Task: estimate the r2SCAN+U result for K6NiSi2O8 (P-1).
Answer: electron density of states mass 7.1 m_e, effective density of conduction states at 300 K 4.7e+20 per cm³, distance to the next conduction band 0.77 eV, hole density of states mass 27 m_e, effective density of valence states at 300 K 3.4e+21 per cm³ and distance to the next valence band 0.02 eV

Q: What does r²SCAN give for KCrSnS4 (Pm)?
A: The mean electron mass is 0.70 electron masses.

Task: estimate the r²SCAN result for ordered NiIn0.5Al0.5 (P6_3/mmc).
Answer: interband ε2 (3 eV) 10 and interband ε2 (5 eV) 9.7

Q: What does r²SCAN give for ZrTaB3 (Cmcm)?
A: The absorption of a small sphere in water (400 to 700 nm) is 13 μm²/μm³ and the absorption of a small sphere in water (700 to 1350 nm) is 5.0 μm²/μm³.

Task: estimate the r²SCAN result for CuPSe (Pnma).
Answer: bulk modulus 78 GPa

Task: estimate the r²SCAN result for RbAg2TiF8 (P-1).
Answer: volume 16.4 Å³ per atom

Task: estimate the r2SCAN+rVV10 result for Y2Te2S (Ibam).
Answer: distance to the next valence band 0.62 eV

Task: estimate the r2SCAN shifted to the HSE06 gap result for PbPaF7 (P2_1/m).
Answer: onset of direct absorption at 1 per μm 5.55 eV, theoretical onset above band gap 0.28 eV, onset of direct absorption at 10 per μm 5.79 eV, direct absorption at 589 nm 0.00 per μm and efficiency of an ideal solar cell 0.5 μm thick by direct absorption 0.0 %